First-principles data

Within r2SCAN meta-GGA, the 193Ir Mössbauer effect in YHf2Ir3 [P4/mmm] is found to have a mean isomer shift δ with respect to metallic iridium of 1.12 mm/s.
Within r2SCAN meta-GGA, the 193Ir Mössbauer effect in Sr2Ir3CuSb4 [P-4m2] is found to have a mean isomer shift δ with respect to metallic iridium of -0.26 mm/s.
The 193Ir Mössbauer spectrum of LiIr5Be6 [Immm] was studied in r2SCAN meta-GGA, where its mean isomer shift δ with respect to metallic iridium equals -0.04 mm/s.
Within r2SCAN meta-GGA, the 193Ir Mössbauer effect in Sr2Ir3 [Cmce] is found to have a mean isomer shift δ with respect to metallic iridium of 1.91 mm/s.
Within r2SCAN meta-GGA, the 193Ir Mössbauer effect in La2YIr9 [R-3m] is found to have a mean isomer shift δ with respect to metallic iridium of 0.94 mm/s.
Within r2SCAN meta-GGA, the 193Ir Mössbauer effect in Ir2(SO4)3 [R-3] is found to have a mean isomer shift δ with respect to metallic iridium of -2.91 mm/s.
Within r2SCAN meta-GGA, the 193Ir Mössbauer effect in La7Ir4Pd [Cm] is found to have a mean isomer shift δ with respect to metallic iridium of 3.17 mm/s.
The 193Ir Mössbauer effect in Ti6Ir7Al16 [Fm-3m] was studied in r2SCAN meta-GGA, where its mean isomer shift δ with respect to metallic iridium equals 0.88 mm/s.
Within r2SCAN meta-GGA, the 193Ir Mössbauer effect in V2Ir3Pt [Cmmm] is found to have a mean isomer shift δ with respect to metallic iridium of 0.69 mm/s.
The 193Ir Mössbauer effect in CrIr3 [Pmmn] was studied in r2SCAN meta-GGA, where its mean isomer shift δ with respect to metallic iridium equals 0.57 mm/s.
The 193Ir Mössbauer effect in Ta2Co3Ir3 [Pmmm] was studied in r2SCAN meta-GGA, where its mean isomer shift δ with respect to metallic iridium equals 1.08 mm/s.
The 193Ir Mössbauer effect in YMg2Ir [Pnma] was studied in r2SCAN meta-GGA, where its mean isomer shift δ with respect to metallic iridium equals 1.81 mm/s.